DFT results

crystal  space group  case  method  remark  result
second intermediate in the aqueous cleavage of the Si-Si bond of SiH(OSiH3)2-SiH3 (a cluster model of silicon's native oxide) by HF  -  3 further explicit waters, etchant at 1 mol/L, associative path; at this point: with the bond broken and a new group on the center  ωB97M-V/SMD//B3LYP-D4  -  central Si atomic charge (IAO) 1.74 e; leaving Si atom charge (IAO) -0.26 e; Wiberg bond index of the newly formed Si–F bond 0.62
amorphous In-Ga-Zn oxide (In:Ga:Zn = 1:3:2)  -  O atom (bonded to 1 In, 2 Ga and 1 Zn; 2.23 Å from the defect) at an O vacancy holding one H (charge -1; as H on metal; the missing O was bonded to 3 Ga and 1 Zn; nearest metals Ga at 2.0 Å, Ga at 2.2 Å, Ga at 2.4 Å, Zn at 2.4 Å and Ga at 3.0 Å)  r2SCAN meta-GGA  not checked against measurements; a learned potential made the glass; it may ionize in a larger cell; metals trap two of the electrons, and in HSE06 such forms are almost never as stable as charge +1; includes a lasting rearrangement of the glass; without the cell's charged background, about 0.2 eV higher per unit of positive charge; with the core hole its sign may differ  initial-state O 1s binding energy relative to the average for oxygen in the defect-free film 0.63 eV; ΔE_B(O 1s, initial state) with respect to the same site in the defect-free cell 0.00 eV
polar orthorhombic (Pca21) HfO2  -  (001) film at +2% biaxial strain  r2SCAN+rVV10  not checked against measurements  ⟨ε^S⟩, static relative permittivity 23.2; out-of-plane static dielectric constant at fixed strain 23.1; average ion-clamped dielectric constant ε_∞ 4.72; long-axis (a) static dielectric constant, strain-clamped 20.0; static dielectric constant along b at fixed strain 26.5; low-frequency dielectric constant along [001], the polar axis, at constant strain 23.1
single tantalum atom adsorbed on the Si/Ta-terminated (101) face of Ta2Si in the CuAl2 structure  -  lowest-energy termination, no surface reconstruction  RPBE + transition-state theory with r2SCAN vibrations  the same calculation in r2SCAN missed its lab check on pure metals' adatoms; its lowest form is Ta on Si's site plus Si adatom; this ideal face wouldn't be stable in equilibrium  log10 of the defect diffusivity along [-1-11] in cm²/s at 300 °C -13.9; log10(δD_s / cm³ s⁻¹) at 100 °C along [-1-11], stoichiometric crystal -34.4; log10(δD_s / cm³ s⁻¹) at 300 °C along [-1-11], stoichiometric crystal -26.1; log10(δD_s / cm³ s⁻¹) at 400 °C along [-1-11], stoichiometric crystal -23.8
clean Si(001)-2×1, strained by −3.0% in its plane  -  reaction Sn (adatom) + Si (top layer) → Sn (top layer) + Si (adatom) (an adatom's exchange into the top layer), 2.22 nm² cell  transition-state theory on RPBE//r2SCAN+rVV10  not checked against measurements  common logarithm of the reaction rate constant over the barrier (s⁻¹) at T = 400 °C 1.5; common logarithm of the reaction rate constant over the barrier (s⁻¹) at T = 600 °C 4.1; common logarithm of the reaction rate constant over the barrier (s⁻¹) at T = 800 °C 5.7; common logarithm of the reaction rate constant over the barrier (s⁻¹) at T = 1000 °C 6.8
amorphous SiO2 with a surface OH concentration of 4.1 × 10¹⁴ cm⁻²  -  etch step (*O)2SiF2 + HF(g) → (*O)SiF3 + *OH (HF breaking the Si-O back bond, with a neighbouring group of the surface as the proton's relay; once the site has reacted with 1 HF), initial first coordination shell of one Si: F at 1.57, 1.57 Å and O at 1.61, 1.61 Å, in-plane cell area 1.45 nm²  HSE06-D3(BJ)//r2SCAN+rVV10  r2SCAN+rVV10 missed its lab check on barriers; a higher saddle may lie on the way; one patch of a glass that a learned potential made; one site of one small amorphous model; the surface is metastable, as it has a lower form  energy barrier from the adsorbed state 1.88 eV; apparent activation barrier relative to the separated reactants 1.15 eV; E_a,rev 1.64 eV
Mg substituting for one Si atom at a depth of 0.5 Å in Si-terminated tetragonal WSi2(112)  -  -  rev-vdW-DF2  -  height of the magnesium atom over the uppermost atoms of the pristine surface 0.08 Å; distance of Mg from the ideal lattice position 0.61 Å; d_min(Mg–Si) 2.73 Å; d_min(Mg–W) 2.88 Å; q_Bader(Mg) 1.39 e; maximum host-atom displacement Δr_max 0.18 Å
diamond cubic Si  Fd-3m  Ta on Si's site, net spin 1 μB at charge 0 and 2 μB at charge -1  DD-r2SCAN  such values missed their lab check  ΔE_rel at q = 0, initial geometry q = -1 0.03 eV; dimensionless Huang–Rhys coupling constant S for the defect relaxing in charge state 0 from its charge -1 geometry 1.2; effective mode energy in charge state 0, one-dimensional 0/-1 configuration coordinate 26 meV; ΔE_rel at q = -1, initial geometry q = 0 0.03 eV; dimensionless Huang–Rhys coupling constant S for the defect relaxing in charge state -1 from its charge 0 geometry 1.2; effective mode energy in charge state -1, one-dimensional 0/-1 configuration coordinate 26 meV
an isolated pair of neutral B and Cr atoms  -  lowest electronic state found, spin-unrestricted  scalar-relativistic LDA  unlike r2SCAN's  difference between the numbers of majority- and minority-spin electrons at 0.6 Å 1; difference between the numbers of majority- and minority-spin electrons at 1.2 Å 1; difference between the numbers of majority- and minority-spin electrons at 1.3 Å 1; difference between the numbers of majority- and minority-spin electrons at 1.6 Å 3
gold (Au)  No. 225  platinum replacing gold at the intrinsic stacking fault on the (111) plane  r2SCAN (VASP)  -  V_rel (far from the fault) -2.6 Å^3
perovskite SrTiO3 with 3 Sr replaced by Ba in a supercell of 4 formula units  -  lowest arrangement found, (001) film clamped to the lattice of SrVO3, space group P4mm, pseudocubic axes a ≤ b  r2SCAN+rVV10  this method missed its lab check; functionals give different forms of the perovskite cell; for one orientation of the dopants; the cell is polar, so this may be a frozen ferroelectric's response; r2SCAN+rVV10 missed a lab check of how strain shifts anatase's soft mode; omits the quantum motion that keeps real SrTiO3 non-polar  a-axis soft-mode frequency 187 cm^-1; soft-mode frequency (E ∥ b) 187 cm^-1; polar soft-mode frequency ω_SM along c 170 cm^-1; relative weight of the soft mode in the phonon part of the permittivity (E ∥ a) 0.11; soft-mode fraction of the ionic dielectric constant along b 0.11; soft-mode fraction of the ionic dielectric tensor component ε_ion,cc 0.53
H2O over fluorinated rutile TiO2(110) bearing F at 5.2 nm⁻² in terminal and 5.2 nm⁻² in bridging sites  -  intact molecule, surface coverage 0.87 nm^-2  ωB97M-V//r2SCAN+rVV10  not checked against measurements; depends on the slab's thickness; the surface is metastable, as it has a lower form  adsorption energy (negative if bound) -0.48 eV
Al(N(CH3)2)I2 adspecies on the Al-terminated (110) surface of Al3Ti  -  -  r2SCAN+rVV10//rev-vdW-DF2  the same calculation in rev-vdW-DF2 missed its lab check  adsorption energy E_ads (negative = bound) -2.80 eV; E_form (ref. Al(s), CH4(g), NH3(g), HI(g), H2(g)) -2.97 eV
iPrOH adsorbed on Ru(0001), with a quarter layer of O in hcp hollows (2×2)  -  intact molecule, surface coverage 0.99 nm^-2  r2SCAN+rVV10  -  net charge of the adsorbed species by Bader partitioning 0.08 e; ΔΦ_ads -1.02 eV
otherwise H-covered Ge(001)-2×1  -  reaction SiCl4(g) → SiCl3* + Cl* (dissociative adsorption) at the two atoms of one dimer (bare Ge and bare Ge), 2.56 nm² cell  r2SCAN+rVV10  -  interatomic distance of the newly created Si-Ge bond in the reaction product 2.37 Å; interatomic distance of the newly created Cl-Ge bond in the reaction product 2.19 Å
Fe(PH3)(CO)4 crystal  -  molecular crystal, space group Cc, 2 formula units per primitive cell  PBE0-D4//rev-vdW-DF2  the same calculation in rev-vdW-DF2 missed its lab check on differences between like compounds; melting and decomposition are ignored; this method overstates metal-organics' vapor pressures, on average over tenfold  log₁₀(P_sat/Pa) at -50 °C -1.9; log₁₀(P_sat/Pa) at 0 °C 1.3; log₁₀(P_sat/Pa) at 25 °C 2.5; log₁₀(P_sat/Pa) at 50 °C 3.5; sublimation point at 1 Torr 289 K
a-InGaO (In:Ga = 3:1)  -  O atom (bonded to 2 In and 1 Ga at 1.85 to 2.14 Å), sample 2, generated by quenching, no defect introduced  r2SCAN with semicore states  such values missed their lab check; a learned potential made the glass  ¹⁷O quadrupolar coupling constant C_Q 3.77 MHz
WOCl4 + CO → WCl4 + CO2 (O transfer, gas phase)  -  -  transition-state theory with Eckart tunneling on ωB97M-V//ωB97X-D3(BJ)  this method missed its lab check on rates; part of the path wasn't followed, so the barrier may be higher; needs a change of spin, so may be far slower; a far lower saddle may exist; strong spin-orbit coupling is left out  base-10 logarithm of the high-pressure-limit probability of reaction per collision on the singlet potential energy surface at 100 °C -28.2; base-10 logarithm of the high-pressure-limit probability of reaction per collision on the singlet potential energy surface at 200 °C -23.2; base-10 logarithm of the high-pressure-limit probability of reaction per collision on the singlet potential energy surface at 300 °C -19.9; base-10 logarithm of the high-pressure-limit probability of reaction per collision on the singlet potential energy surface at 400 °C -17.6
AlN(0001) with 3/4 ML NH2 and 1/4 ML NH3 on the top-layer Al atoms  -  reaction N-H* + MoO2Br2 → N-MoO2Br* + HBr, 10 Pa gas pressure, 1.00 nm² cell  transition-state theory on HSE06-D3(BJ)//r2SCAN+rVV10  r2SCAN+rVV10 missed its lab check on sticking probabilities; the polar slab has an unscreened field  log10 of the reactive sticking probability at 250 °C -1.8
gas-phase reaction Mg(OEt)2 → Mg(OEt) + OEt  -  -  r2SCAN-D4//PBE0-D3(BJ)  not checked against measurements  ΔH_diss(298 K) of the bond 361.6 kJ/mol
gaseous Hf(SiCl3)Cl3  -  name: trichloro(trichlorosilyl)hafnium  ωB97M-V//ωB97X-D3(BJ)  -  cation relaxation energy (E_rearranged − E_neutral geometry) -1.30 eV; negative-ion energy change on relaxing from the neutral's geometry -0.49 eV
the aqueous cleavage of the Si-O bond of Si(OH)F2-OSiH3 (a cluster model of SiO2) by H2O2 (keeping its O-O bond)  -  3 further explicit waters, etchant at 1 mol/L, an alternative to the lowest path found, associative path  ωB97M-V/C-PCM//B3LYP-D4  this method missed its lab check  maximum Gibbs energy rise from the reactants or any minimum to a later transition state at 25 °C 69.8 kJ/mol
an isolated pair of neutral K and Bi atoms  -  lowest electronic state found, relative to the separate atoms  scalar-relativistic PBE0  not checked against measurements; lacks spin-orbit coupling, which matters here  potential energy of interaction with the atoms 1.8 Å apart 10.80 eV; potential energy of interaction with the atoms 2 Å apart 5.413 eV; potential energy of interaction with the atoms 2.2 Å apart 2.795 eV; potential energy of interaction with the atoms 2.4 Å apart 1.135 eV; potential energy of interaction with the atoms 2.6 Å apart 0.127 eV; potential energy of interaction with the atoms 2.8 Å apart -0.529 eV
gaseous AuI2⁻  -  singlet, anion of: gold diiodide  ωB97X-D3(BJ)  -  vibrational zero-point energy 0.030 eV